[LDA] polar orthorhombic (Pca21) ZrO2 with La on 6.25% of the cation sites and Ta on 6.25% of the cation sites, in-plane cell vectors of the polar phase's (001) plane scaled by 0% biaxial strain, own orientation of lowest energy, one special quasi-random Zr28La2Ta2O64 cell (remark: not checked against measurements): shortest lattice parameter of the pseudocubic cell = 5.052 angstrom, second-longest pseudocubic lattice parameter = 5.065 angstrom, maximum pseudocubic lattice parameter = 5.230 angstrom
[r2SCAN+rVV10] magnesium and tantalum co-doped Hf0.5Zr0.5O2, monoclinic P21/c polymorph, 6.25% and 12.5% of cation sites respectively, 0 GPa, Hf13Zr13Ta4Mg2O64 quasirandom supercell, single configuration (remark: not checked against measurements): shortest lattice parameter of the pseudocubic cell = 5.080 angstrom, second-longest pseudocubic lattice parameter = 5.177 angstrom, maximum pseudocubic lattice parameter = 5.257 angstrom
[r²SCAN] orthorhombic HfO2 (Pbcn, nonpolar) doped with 6.25 cation% La and 3.12 anion% H, 0 GPa, Hf30La2O62H2 quasirandom supercell, single configuration (remark: not checked against measurements): shortest lattice parameter of the pseudocubic cell = 4.954 angstrom, second-longest pseudocubic lattice parameter = 5.238 angstrom, maximum pseudocubic lattice parameter = 5.737 angstrom
[r²SCAN] monoclinic (P21/c) ZrO2 with Sn on 6.25% of the cation sites, clamped to the polar phase's (111) plane at 0% biaxial strain, in its own lowest orientation, one quasi-random Zr30Sn2O64 cell (remark: not checked against measurements; the monoclinic phase is strongly distorted): shortest lattice parameter of the pseudocubic cell = 5.099 angstrom, second-longest pseudocubic lattice parameter = 5.205 angstrom, maximum pseudocubic lattice parameter = 5.434 angstrom
[r2SCAN+rVV10] HfO2:Lu (Pca2₁, 6.25% cation-site substitution, 1.56% of O sites vacant for charge balance), in-plane cell vectors of the polar phase's (001) plane scaled by 0% biaxial strain, own orientation of lowest energy, one special quasi-random Hf30Lu2O63 cell (remark: not checked against measurements): shortest lattice parameter of the pseudocubic cell = 5.029 angstrom, second-longest pseudocubic lattice parameter = 5.067 angstrom, maximum pseudocubic lattice parameter = 5.238 angstrom
[HSE] strontium and tungsten co-doped HfO2, monoclinic P21/c polymorph, 6.25% and 6.25% of cation sites respectively, 0 GPa, Hf28Sr2W2O64 quasirandom supercell, single configuration (remark: not checked against measurements): shortest lattice parameter of the pseudocubic cell = 5.155 angstrom, second-longest pseudocubic lattice parameter = 5.191 angstrom, maximum pseudocubic lattice parameter = 5.333 angstrom
[r²SCAN] Sc-doped Pbcn HfO2 (6.25 cat.% Sc) with compensating O vacancies on 1.56% of O sites, in-plane cell vectors of the polar phase's (001) plane scaled by -2% biaxial strain, own orientation of lowest energy, one special quasi-random Hf30Sc2O63 cell (remark: not checked against measurements): shortest lattice parameter of the pseudocubic cell = 4.929 angstrom, second-longest pseudocubic lattice parameter = 5.135 angstrom, maximum pseudocubic lattice parameter = 5.739 angstrom
[GGA-PBEsol] beryllium-doped ZrO2, antipolar orthorhombic phase (Pbca), 3.12% of cation sites doped, 1.56% of oxygen sites vacant as compensation, in-plane cell vectors of the polar phase's (111) plane scaled by 0% biaxial strain, own orientation of lowest energy, one special quasi-random Zr31BeO63 cell (remark: not checked against measurements): shortest lattice parameter of the pseudocubic cell = 5.037 angstrom, second-longest pseudocubic lattice parameter = 5.082 angstrom, maximum pseudocubic lattice parameter = 5.258 angstrom
[GGA-PBEsol] HfO2:Y (Pca2₁, 12.5% cation-site substitution, 3.12% of O sites vacant for charge balance), in-plane cell vectors of the polar phase's (001) plane scaled by -2% biaxial strain, own orientation of lowest energy, one special quasi-random Hf28Y4O62 cell (remark: not checked against measurements): shortest lattice parameter of the pseudocubic cell = 4.954 angstrom, second-longest pseudocubic lattice parameter = 5.134 angstrom, maximum pseudocubic lattice parameter = 5.277 angstrom
[LDA] antipolar orthorhombic (Pbca) HfO2 with Y on 6.25% of the cation sites and compensating vacancies on 1.56% of the O sites, clamped to the polar phase's (001) plane at +1% biaxial strain, in its own lowest orientation, one quasi-random Hf30Y2O63 cell (remark: not checked against measurements): shortest lattice parameter of the pseudocubic cell = 4.946 angstrom, second-longest pseudocubic lattice parameter = 5.042 angstrom, maximum pseudocubic lattice parameter = 5.246 angstrom
[r2SCAN+rVV10] calcium-doped Hf0.75Zr0.25O2, monoclinic P21/c polymorph, 3.12% cation-site substitution, 1.56% of O sites vacant as compensation, 0 GPa, Hf23Zr8CaO63 quasirandom supercell, single configuration (remark: not checked against measurements): shortest lattice parameter of the pseudocubic cell = 5.113 angstrom, second-longest pseudocubic lattice parameter = 5.197 angstrom, maximum pseudocubic lattice parameter = 5.283 angstrom
[r²SCAN] monoclinic P21/c phase of HfO2 with 3.12% of the O atoms removed for charge compensation and 12.5% of the cations replaced by La, layer by layer, in adjacent cation planes normal to the b axis of the ferroelectric phase, fully relaxed Hf28La4O62 supercell (remark: not checked against measurements): shortest lattice parameter of the pseudocubic cell = 5.197 angstrom, second-longest pseudocubic lattice parameter = 5.209 angstrom, maximum pseudocubic lattice parameter = 5.342 angstrom
[r²SCAN] Hf0.25Zr0.75O2:Si (3.12 cat%) in the monoclinic P21/c phase, 0 GPa, Zr24Hf7SiO64 quasirandom supercell, single configuration (remark: not checked against measurements): shortest lattice parameter of the pseudocubic cell = 5.161 angstrom, second-longest pseudocubic lattice parameter = 5.180 angstrom, maximum pseudocubic lattice parameter = 5.350 angstrom
[HSE] Sc+Mo co-substituted HfO2 with the tetragonal P42/nmc structure (cation-site fractions: 12.5% Sc, 6.25% Mo), 0 GPa, Hf26Sc4Mo2O64 quasirandom supercell, single configuration (remark: not checked against measurements; the tetragonal cell is distorted, and is tetragonal only on average): shortest lattice parameter of the pseudocubic cell = 5.056 angstrom, second-longest pseudocubic lattice parameter = 5.078 angstrom, maximum pseudocubic lattice parameter = 5.176 angstrom
[GGA-PBEsol] antipolar orthorhombic (Pbca) HfO2 co-doped with 3.12 cat.% Ba and 3.12 cat.% W, 0 GPa, Hf30BaWO64 quasirandom supercell, single configuration (remark: not checked against measurements): shortest lattice parameter of the pseudocubic cell = 5.013 angstrom, second-longest pseudocubic lattice parameter = 5.068 angstrom, maximum pseudocubic lattice parameter = 5.232 angstrom
[r2SCAN+rVV10] Ce-doped Pbcn HfO2 (6.25 cat.% Ce), in-plane cell vectors of the polar phase's (001) plane scaled by +1% biaxial strain, own orientation of lowest energy, one special quasi-random Hf30Ce2O64 cell (remark: not checked against measurements): shortest lattice parameter of the pseudocubic cell = 5.097 angstrom, second-longest pseudocubic lattice parameter = 5.304 angstrom, maximum pseudocubic lattice parameter = 5.567 angstrom